Formula, Symmetry, Case, Method, Remark, Result
amorphous Nb2O5, -, "reaction Nb-O + H2S → Nb-SH + H-O of one molecule with one Nb-O bond, at one 1.94 Å bond picked as typical, with the attacked Nb bonded to 7 O, and the leaving O to 2 Nb at an angle of 166° to the bond", transition-state theory on r²SCAN+rVV10, not checked against measurements; a learned potential made the glass; other bonds change too; the attacked bond doesn't fully break; no tunnelling or back reaction, decadic logarithm of the kinetic prefactor in s⁻¹ with the zero-point vibrational term at 25 °C 13.9; decadic logarithm of the kinetic prefactor in s⁻¹ with the zero-point vibrational term at 400 °C 13.1; decadic logarithm of the kinetic prefactor in s⁻¹ with the zero-point vibrational term at 900 °C 12.9
oxygen vacancy with incorporated hydrogen near the interface between amorphous HfO₂ and the amorphous SiO₂ beneath it, -, 5.5 Å from interface 1 on the amorphous SiO₂ side, HSE06, one site in one model; a metastable level; the passivant doesn't stay bonded at the defect; this method missed its lab check, defect level (+3/+2) above EV of a-HfO₂ 2.29 eV
"nitrogen on oxygen's site with extra hydrogen near the interface of amorphous SiO₂ on amorphous InGaZnO₄, model 2", -, 6.4 Å from interface 1 on the amorphous InGaZnO₄ side, HSE06, one site in one model; includes a wider rearrangement of the stack; an unsure charge correction; its depth differs with its charge; this method missed its lab check, defect level (+5/0) above EV of a-InGaZnO₄ 1.61 eV
wolfram, #223, Li solute, RPBE on r²SCAN geometries, the same calculation in r2SCAN missed its lab check, "Q_int (equilibrium, from the most stable site) 3.57 eV"
amorphous Al₂O₃ with 7.2×10¹⁴ OH/cm², -, "reaction O-H* + ZnEt2 → O-ZnEt* + C2H6 (first ligand exchange), surface cell area 1.11 nm²", HSE06-D3(BJ)//r²SCAN+rVV10, r2SCAN+rVV10 missed its lab check on barriers; one patch of a glass that a learned potential made, "activation energy from the adsorbed state 0.48 eV; apparent barrier referenced to separated reactants -0.67 eV; Ea,rev (from adsorbed products) 1.69 eV; overall energy barrier including desorption (largest rise from any state to a later one) 0.48 eV"
"short-circuited metal-insulator-metal stack (metal: Pt(111), insulator: wurtzite Al₀.₆₇Sc₀.₃₃N(0001))", -, "8 cation planes thick, ordered alloy with zigzag chains of the rarer cation, fcc Pt strained to fit the film, single domain, with 1/3 O added for each outermost cation at its top interface, at the top electrode", r²SCAN+rVV10, this method missed its lab check; an interface reacted; includes any change in the interface's bonding, switching-induced shift of the electron injection barrier (P away from minus toward the electrode) 0.58 eV; effective screening length of the electrodes 0.024 Å
product complex of the gas-phase protolysis Mo((CH3)3CN)2(N(CH3)2)2 + HI → Mo((CH3)3CN)2(N(CH3)2)I + HN(CH3)2, -, 2S+1 = 1, PW6B95-D3(BJ)//ωB97X-D3(BJ), not checked against measurements, enthalpy change from the free reactants at 298 K -139.6 kJ mol⁻¹
amorphous In-Ga-Zn oxide (In:Ga:Zn = 4:2:3), -, "In atom (with a share of the trapped electrons; neighbours O at 2.14, 2.15 and 2.24 Å; nearest metal Zn at 2.52 Å; 1.83 Å from the defect) at an O vacancy with one H 2.7 Å away (charge -1; as H on metal; the missing O was bonded to 1 In, 1 Ga and 1 Zn; the metals nearest to the vacant site are Zn at 1.8 Å, In at 1.8 Å, In at 2.8 Å, In at 2.9 Å and Ga at 3.1 Å)", r2SCAN, "not checked against measurements; a learned potential made the glass; metals trap two of the electrons, and in HSE06 such forms are almost never as stable as charge +1; without the cell's charged background, about 0.2 eV higher per unit of positive charge; with the core hole its sign may differ", "initial-state ΔBE(In 1s) vs. the In mean in the defect-free film -0.05 eV; In 1s binding energy shift in the initial-state approximation, relative to the same atom without the defect 0.19 eV"
S site substituted by CO in free-standing 2D 1T-HfS₂, -, -, r²SCAN+rVV10, the same atoms are lower as another defect; not checked against measurements, "formation energy when neutral (from graphite, O2 gas and α-S) 1.54 eV"
titanium(III) nitride, #225, "C interstitial, ground-state configuration, C kicks out N and occupies its site, 1 N neighbours, host N off lattice sites", r2SCAN, -, d_min(C-N) 1.37 Å; distance from C to the nearest ideal N lattice site (vacant) 0.06 Å
α-cristobalite SiO₂(101) with a surface NH₂ density of 4.9 nm⁻², -, "etch step (*O)3Si(NH2) + HF(g) → (*O)3SiF + NH3(g) (HF replacing NH2), 1.63 nm² supercell", transition-state theory on RPBE//r²SCAN+rVV10, "r2SCAN+rVV10 missed its lab check on barriers; the surface is metastable, as it has a lower form", log10(r/s⁻¹) for barrier crossing per vacant site from the gas at 1 Torr and 25 °C -7.3; log10(r/s⁻¹) for barrier crossing per vacant site from the gas at 1 Torr and 250 °C -3.2; log10(r/s⁻¹) for barrier crossing per vacant site from the gas at 1 Torr and 600 °C -1.1; base-10 logarithm of the first-order rate constant in s⁻¹ for reaction of the adsorbed reactant at 25 °C -4.3; base-10 logarithm of the first-order rate constant in s⁻¹ for reaction of the adsorbed reactant at 250 °C 2.8; base-10 logarithm of the first-order rate constant in s⁻¹ for reaction of the adsorbed reactant at 600 °C 6.6
Nb(110) + 9.8 F/nm² (adsorbed on the bare surface), -, "reaction F(g) → F(surface), surface unit cell of 0.92 nm²", r²SCAN+rVV10, this method missed its lab check, ΔEr averaged over coverage from 0 to this value -6.00 eV
the transition state of the gas-phase silylation SiF4 + SiHCl3 → SiCl3SiF3 + HF, -, singlet path, ωB97X-D3(BJ), -, forming H–F bond length 1.15 Å; Mayer bond order of the forming H-F bond 0.43
zirconium(IV) oxide(001) slab, #137, "tetragonal structure, 15.7 Å slab, cut between atomic planes 0.56 Å apart, with O outermost on both sides, reconstructed in a cell of 3.60 × 7.20 Å, for the O atom 0.01 Å below the outermost atom", r2SCAN, -, Bader effective charge Q -1.28 e; d_min(O-Zr) 1.989 Å
c-boron nitride, -, "vacancy-mediated Zn diffusion on the B sublattice, path: the lowest for long-range travel, charge -4", r2SCAN, the pair may not be bound; not checked against measurements, "lowest eigenvalue of the saddle-point elastic dipole tensor relative to the orientation-averaged ground state (positive for lattice expansion) -8.4 eV; intermediate principal value of the saddle-point elastic dipole tensor relative to the orientation-averaged ground state (positive = expansive) -2.3 eV; maximum eigenvalue of the elastic dipole difference P_saddle − ⟨Pgs⟩, with ⟨ ⟩ the average over orientations (positive = expansive) 15.7 eV"
"amorphous mixed oxide of indium, gallium and zinc in the atomic proportions 2:3:1", -, "O atom (bonded to 1 In, 2 Ga and 1 Zn at 1.84 to 2.29 Å), quenched sample no. 8, free of defects", HSE06 on r²SCAN geometries, such values missed their lab check; a learned potential made the glass, ¹⁷O quadrupole coupling C_Q (eQV_zz/h) 3.49 MHz